4H-SiC, C-site vacancy, 4H polytype, charge -1, spin 1/2, on the quasi-cubic site of C, about Cs symmetry, nucleus: C with 4 Si at 1.86 to 1.89 Å, 3.73 Å from the atom with the most spin, mean of 2 alike | r2SCAN on HSE06 geometries (remark: in a test radical the isotropic part was over 25% off the all-electron value) | A_iso(¹³C): 3.46 MHz | b(¹³C) (where A∥ = a + 2b): 1.10 MHz